DFT results

- non-crystalline HfO2, reaction Hf-O + NH3 → Hf-NH2 + H-O of one molecule with one Hf-O bond, at one 2.2 Å bond picked as typical, with the attacked Hf bonded to 6 O, and the leaving O to 4 Hf at angles of 99°, 102° and 105° to the bond: PBE0-D3(BJ) on r2SCAN+rVV10 geometries (remark: barely checked against measurements; a learned potential made the glass; other bonds change too; probably about 0.2 eV too low, to judge by coupled cluster on molecules; the search is unsure in glasses with a metal; the attacked bond doesn't fully break) transition-state energy relative to the gas-phase molecule and pristine glass 2.64 eV